Computed values

binary-encounter-Bethe (BEB) theory on G0W0 levels//ωB97X-D3(BJ) predicts that gaseous BMe2(NHMe) (name: dimethyl(methylamino)borane) (remark: not checked against measurements) has a total electron-impact ionization cross section at 10 eV of 0.0166 Å², a total electron-impact ionization cross section at 12 eV of 0.370 Å², a total electron-impact ionization cross section at 15 eV of 1.63 Å², a total electron-impact ionization cross section at 20 eV of 4.90 Å², a total electron-impact ionization cross section at 30 eV of 9.60 Å² and a total electron-impact ionization cross section at 50 eV of 13.4 Å².
CCSD(T)//ωB97X-D3(BJ) gives the gas-phase ion-pair formation e⁻ + CoMe(CO)3 → Co(CO)3⁺ + CH3⁻ + e⁻ (remark: not checked against measurements; some of this molecule's thresholds have a large triples correction; a ground state's spin is unsure) a thermochemical threshold energy at 0 K of 9.39 eV.
RPBE on rescaled rev-vdW-DF2 geometries gives F diffusion into the Sc-terminated ScSi(010) surface (with c < a < b, 10.3 fluorine atoms per square nanometre adsorbed (6 per cell), the most weakly bound one diffusing in from its most stable surface site to its most stable site up to 2.15 Å deep, the others staying on the surface) (remark: not checked against measurements; the saddle leads to a state with another adatom moved) an overall barrier (without zero-point energy) of 1.03 eV.
r²SCAN+rVV10 predicts that the etch step *Sr + *OH + HF(g) + HF(g) → *Sr-F + HF(g) + H2O(g) (HF turning OH into H2O, with a second HF as the proton's relay, with its F going to Sr) on hydroxylated tetragonal SrTiO3(001) with SrO termination (OH bridging two Sr: 3.3 nm⁻², lattice OH: 3.3 nm⁻²) (A = 1.21 nm² per surface cell) (remark: not checked against measurements; the surface is metastable, as it has a lower form) has a reaction energy (from the separated reactants to the separated products, at the best site found) of -0.80 eV.
r²SCAN molecular dynamics predicts that the recoil ejection of Cl from the surface of Cl/Al(111) at a coverage of 1.2 atoms/nm² (outermost Cl atom with 1 Cl-Al bond to the surface, 4.799 eV recoil along the outward surface normal, 0.83 nm² cell, 0 K, single trajectory) (remark: the fragment may still share charge with the slab where its flight was stopped) has a magnetic moment within the Cl's atomic spheres (at 10.26 fs) of 0.00 μB, a magnetic moment within the Cl's atomic spheres (at 22.32 fs) of 0.00 μB, a magnetic moment within the Cl's atomic spheres (at 36.21 fs) of 0.00 μB, a magnetic moment within the Cl's atomic spheres (at 49.36 fs) of 0.00 μB, a magnetic moment within the Cl's atomic spheres (at 67.1 fs) of 0.25 μB and a magnetic moment within the Cl's atomic spheres (at 83.32 fs) of 0.32 μB.
r²SCAN ΔSCF on r²SCAN+rVV10 geometries gives a surface O atom (bonded to H and Ta, and to Hf of the adsorbate; 1.9 Å below the adsorbate-free surface's top heavy atom) beside intact adsorbed HfCl4 on amorphous Ta2O5 with 4.7 OH groups/nm² (surface coverage 0.79 nm⁻²) (remark: its lab check passed, but had no case like this; one small patch, and a learned potential made the glass; the surface is metastable, as it has a lower form) a core-level O 1s binding energy (from the vacuum level of the adsorbate-free surface, calibrated to one measured line) of 536.62 eV, a core-level O 1s binding-energy shift (relative to the substrate's own line) of 1.39 eV, an initial-state part of the O 1s shift (relative to the substrate's own line) of 0.33 eV and a final-state (screening) part of the O 1s shift (relative to the substrate's own line) of 1.06 eV.
r²SCAN gives silver diffusion via vacancies in Ru2Al3 in I4/mmm (substituting for Ru, as a complex with a vacant Ru site) (remark: not checked against measurements; an upper bound; activation energies built on it missed their lab check) a migration barrier (within the (001) plane) of 3.40 eV, a upper bound on the migration barrier (in all three dimensions) of 6.74 eV and a top of the highest hop in which the guest moves (above the lowest guest-vacancy pair) of 2.20 eV.
ωB97X-D3(BJ) gives the gas-phase oxidative addition RhCl(CO)2 + HF → RhHClF(CO)2 an activation entropy at 298 K and 1 bar (from separated reactants, singlet path) of -139.7 J/(mol K) and a zero-point contribution to the activation enthalpy (from separated reactants, singlet path) of -2.8 kJ/mol.
optB86b-vdW on r²SCAN geometries predicts that antimony diffusion via vacancies in Ti2AlC in P6_3/mmc (substituting for Al, as a complex with a vacant Al site) (remark: the same calculation in r2SCAN missed its lab check) has an activation energy of diffusion at a fixed vacancy concentration of 0.63 eV.
binary-encounter-Bethe (BEB) theory on G0W0 levels//ωB97X-D3(BJ) predicts that gaseous AsH2(CF3) (name: (trifluoromethyl)arsine) (remark: this method missed its lab check) has a peak total electron-impact ionization cross section of 9.16 Å².
r²SCAN-D4//ωB97X-D3(BJ) gives the exchange reaction GeCl3CH3(g) + Al(CH3)3(g) → GeCl2(CH3)2(g) + Al(CH3)2Cl(g) (remark: not checked against measurements) an activation enthalpy at 298 K (from separated reactants, singlet path) of 43.8 kJ/mol.
PBE0-D3(BJ) on r²SCAN+rVV10 geometries gives one Ar atom in non-crystalline HfAl2O5 (in the limiting constriction of one cell, whose centre lies 1.09 Å from the nearest atom of the undistorted network, shortest contact 2.43 Å for Ar···O) (remark: not checked against measurements; a learned potential made the glass; bonds of the glass change; one of the path's saddles is unconfirmed, so the barrier may be too low) a barrier to permeation (highest point of the easiest path through the glass, relative to the free gas) of 5.38 eV and a barrier to diffusion (highest point of the easiest path through the glass, relative to the lowest site) of 3.58 eV.